Simulation summary

compound & space group & system & method & energy of defect formation with the Fermi level at the gap centre [eV] \\
\hline
Bi2CuO6Sb & P21/c & Sb-on-Bi antisite, in the growth that favours it most & r²SCAN with HSE06 band edges & 1.39 \\
AgCuHgS4Si & I-4 & substitutional Li on the Hg site, in the growth that favours it most & r²SCAN with HSE06 band edges & 0.25 \\